Calculated properties

Q: What does r2SCAN+rVV10 give for a single Mg adatom on hydroxylated monoclinic HfO2(-111), with 2.3 terminal OH and 2.3 bridging OH per nm² (before reaction with the surface) (remark: this method missed its lab check)?
A: The binding energy against the free atom (positive if bound) is 0.85 eV.